First-principles data

Zn-Cd-Al compound ZnCdAl (#99) | GGA-PBE | volume per atom: 19.1 Å³/atom